First-principles data

Compound  Case  Functional  Remark  Result
one additional F atom incorporated in an amorphous Ta36Si14N50 matrix  mean over cells, without zero-point energy  PBEsol on rescaled r2SCAN geometries  not checked against measurements; a cell of the glass isn't fully settled; the settled glass's own saddles weren't calculated, which makes the barrier unsure; for H in metallic glasses such barriers are mostly above the measured ones; a learned potential made the glass  activation energy of permeability (per atom, from F2 gas) -1.37 eV
one additional O atom incorporated in an amorphous WSi2 matrix  in one cell, at the highest saddle of the easiest endless path, with nearby atoms Si 1.71, Si 1.97, W 2.24 Å away, without zero-point energy  RPBE on rescaled r2SCAN geometries  not checked against measurements; the glass itself settled at a saddle, which makes this unsure; for H in metallic glasses such barriers are mostly above the measured ones; a learned potential made the glass  permeability activation energy EΦ per atom referenced to ³O2(g) -0.04 eV